Computed values

compound & case & method & quadrupole coupling eQVzz/h of ²⁷Al [MHz] & net spin on the atom (in its Voronoi cell) [electrons] \\
\hline
aluminum nitride & calcium substitutional on aluminum adjacent to a silicon substitutional on aluminum (Ca_Al–Si_Al), charge +1, spin 1/2, about C1 symmetry, nucleus: Al with 4 N at 1.86 to 1.90 Å, 1.9 Å from the atom with the most spin, the lower in isotropic coupling's size of 2 such & r2SCAN on HSE06 geometries & 5.78 & -0.006 \\